Computed values

r²SCAN run on HfZr2TiSi8 (Amm2), point defect W_Zr, 1 in 8 finished: density of states N(E) averaged over approximately EF ± 0.4 eV = 0.302 states/eV per atom
PBEsol+DMFT run on Ti2IrCo2PtAl2 (P-4m2) finished: maximum PM-phase persistent d-shell moment = 0.918 μB, largest unscreened (instantaneous) d-shell local moment = 1.571 μB
HSE06 run on LaRhAsF(101) surface (P4/nmm), 3.6 Å film (remark: doubtful: it includes the strain energy of another functional's geometry) finished: E_surf = 0.83 J/m2
r²SCAN run on Hf3Ti2W3C4 (P3m1), point defect Ti_Hf⁰ (site 3 of 3), 48-atom cell (remark: doubtful: the cells may differ in a second way, such as a distortion that only some of them made, so their differences needn't come from the stated change) finished: density of states N(E) averaged over approximately EF ± 0.4 eV = 0.671 states/eV per atom
PBEsol run on YMoN3 (Pmc21) finished: aggregate shear-wave velocity VS = 3.500 km/s, elastic-constant Debye temperature TD = 499.0 K
PBEsol run on Cs2SeF4Cl2 (I4/m), S substituting for Cl, 1 in 8 finished: total spin magnetic moment of the cell = 1 μB, maximum atom-resolved spin moment = 0.267 μB
PBEsol run on TiMn2Ga5(100) surface (I4/mmm), 9.5 Å film finished: magnetic moment = 0.66 μB/atom
HISS+SOC run on CdHg2SeTe2 (Imm2) finished: theoretical lowest direct band-gap energy E_dir = 0.280 eV
PBEsol run on RhCo2Al3(110) surface (P4/mmm), 6.1 Å film finished: theoretical band-gap energy = 0.00 eV
HSE06 run on Cs2MgCl4(100) surface (I4/mmm), 10.1 Å film finished: mean NN distance = 2.765 Å, slab thickness between the outermost nuclei = 8.262 Å, minimum interatomic distance = 2.414 Å
HSE06 run on Ta4CuGa (P4/mcc), point defect Ti_Ta, 1 in 16 finished: density of states N(E) averaged over approximately EF ± 0.4 eV = 0.552 states/eV per atom
PBEsol run on WPt8 (I4/mmm) finished: ΔEf = -0.21 eV atom⁻¹
HSE06 run on brownmillerite Ca2Al2O5, point defect Sb_Ca, 1 in 8 (remark: doubtful: the result may have an error that comes from the set-up or the analysis) finished: maximum atom-resolved spin moment = 0.156 μB
PBEsol run on MnPt6Ni5(001) surface (P2/m), 6.5 Å film finished: density of states N(E) averaged over approximately EF ± 0.2 eV = 1.723 states/eV per atom, spin polarization near the Fermi level = -36.08 %, maximum atom-resolved spin moment = 3.422 μB
MACE-MPA-0 (machine-learned potential) run on Cr4Ru8Be3Sn (Pm-3m) finished: cell volume per atom = 12.7 Å³/atom
PBEsol run on CdHg3ZnS5 (Cm), point defect Ag_Hg (site 3 of 3), 1 in 9 finished: substitutional energy = 0.73 eV
HSE06 run on ordered Sn0.3125Ge0.125Si0.5625 (P1), point defect V_Si⁰ (site 6 of 9), 32-atom cell, from the pure elements (remark: doubtful: it includes the strain energy of another functional's geometry) finished: defect formation energy = 2.16 eV
PBEsol run on CaPd6Cu6 (C2/m), neutral Pd vacancy (site 2 of 3), 26-atom cell finished: density of states N(E) averaged over approximately EF ± 0.4 eV = 0.387 states/eV per atom
r²SCAN run on MoN (P3m1), point defect H_N, 1 in 18 finished: density of states N(E) averaged over approximately EF ± 0.4 eV = 0.484 states/eV per atom
HSE06 run on Fe8Al2Si(100) surface (C2/m), 10.0 Å film finished: magnetic moment = 1.99 μB/atom
MACE-MPA-0 (machine-learned potential) run on YPt3As (I4mm) finished: B0 = 135 GPa
rSCAN run on 4H-ZnS, point defect Sb_Zn (site 2 of 2), 25% Sb finished: theoretical energy gap between occupied and unoccupied states = 0.000 eV
HISS run on Pb3Sn2SeTe4(110) surface (I4/mmm), 12.6 Å film finished: theoretical band-gap energy = 0.96 eV
HSE06 run on CoNi4Al5(100) surface (C2/m), 11.7 Å film finished: density of states N(E) averaged over approximately EF ± 0.2 eV = 0.360 states/eV per atom
optPBE-vdW run on plattnerite (PbO2), (001) surface, 5.1 Å film finished: conduction band minimum below the vacuum level = 6.27 eV
r²SCAN run on NaNpCO5 (Pmn21), (100) surface, 4.9 Å film finished: E_surf = 0.78 J/m2
vdW-DF-C09 run on NaAuI4O12 (P1), Ge substituting for I (site 2 of 4), 1 in 8 finished: total spin magnetic moment of the cell = 1 μB, maximum atom-resolved spin moment = 0.258 μB
r²SCAN run on In3GaPSb3 (R3m), point defect V_Sb⁰ (next to 1 Ga and 3 In), 32-atom cell, from the pure elements finished: defect formation energy = 2.19 eV
r2SCAN+SOC run on BaSr3Bi2S (I4mm) finished: harmonic average of the effective mass of holes over crystal directions = 0.181 m_0
vdW-DF-cx run on β-Ni2P2O7(110) surface, 9.9 Å film (remark: not the ground state) finished: theoretical band-gap energy = 0.37 eV
SevenNet-l3i5 (machine-learned potential) run on TiCu2Al(110) surface (Fm-3m), 4.2 Å film finished: E_surf = 1.46 J/m2
r2SCAN-L run on Au18Cu17Ag (R3m) finished: density of states N(E) averaged over approximately EF ± 0.4 eV = 0.309 states/eV per atom